DFT results

WAlO2Cl4 (space group #12) was studied in r2SCAN, where its average volume per atom equals 19.7 Å^3/atom.
Zn2GaMoO5 (space group P3m1) was studied in r2SCAN, where its average volume per atom equals 11.4 Å^3/atom.
Within r2SCAN+rVV10, Au5SbS4 (space group #1) is found to have an average volume per atom of 23.3 Å^3/atom.
Nb2Sr3As4 (space group #115) was studied in r2SCAN, where its average volume per atom equals 25.7 Å^3/atom.